Simulation summary

- the reaction SiH2* → SiH* + H* on Ni/Si-terminated NiSi(010) (axes b < a < c): harmonic transition-state theory on optB88-vdW//rev-vdW-DF2 (remark: the same calculation in rev-vdW-DF2 missed its lab check on barriers; the saddle has no imaginary mode on a rigid slab) log10 of the forward rate constant in s⁻¹ (200 °C) 11.3, log10 of the forward rate constant in s⁻¹ (300 °C) 11.5, log10 of the forward rate constant in s⁻¹ (400 °C) 11.7, log10 of the backward rate constant in s⁻¹ (300 °C, per site at unit coverages) 9.9